H/Ru(0001) with 7.9 H atoms nm⁻² adsorbed on the originally clean surface, surface area of 0.76 nm² per cell by rev-vdW-DF2//r2SCAN+rVV10 (remark: r2SCAN+rVV10 missed its lab check on level shifts) → work function (WF) 5.26 eV, work function change relative to the unmodified surface 0.03 eV
Cu [Fm-3m], free-standing 1.24 nm thick (111) film, 6 atomic layers, with 9 O atoms/nm² adsorbed in an ordered layer on the top face by PBEsol on rescaled r2SCAN geometries (remark: this method missed its lab check on elements' work functions) → mean work function φ (upper and lower surfaces) 5.74 eV
ethylcyclopentadienyl on the Mo(110) surface, in-plane cell area 1.75 nm² by rev-vdW-DF2 → work function at a coverage of 4.0 per nm² 3.52 eV, mean Bader partial charge summed over each adsorbate, at 4.0 adsorbates per square nanometer -1.08 e
pristine (100) surface of TiN, full inhibitor layer of chlorotrimethylsilane (bound by SiMe3Cl → SiC3H9* + Cl*), 1.78 nm² supercell, coverage of 2.2 molecules/nm² by r2SCAN+rVV10 (remark: its electronic state is in doubt) → surface work function 4.51 eV
Al [Fm-3m, no. 225], freestanding [111]-oriented nanowire, 0.95 nm in diameter,, 31 atoms/cell by DFT-r2SCAN (remark: this method missed its lab check on elements' work functions) → WF 3.86 eV
Ir [Fm-3m, no. 225], substrate-free layer, 1.09 nm thick, parallel to the (110) plane, 8-atomic-layer slab, ordered N adsorption on the top side at a coverage of 9.5 × 10¹⁴ atoms/cm² by PBEsol on rescaled r2SCAN geometries (remark: this method missed its lab check on elements' work functions) → mean work function φ (upper and lower surfaces) 5.27 eV
MoSi2 [I4/mmm], free-standing 0.68 nm thick (110) film, 3 atomic layers by DFT-r2SCAN (remark: this method missed its lab check on elements' work functions) → WF 4.17 eV